WMo3S4Te4 (space group P-6m2, #187), strained +0.75% in shear between [11-20] and [1-100] by BEEF-vdW => energy difference ΔE with respect to the unstrained lattice -0.058 meV atom⁻¹, shear stress component 0.135 GPa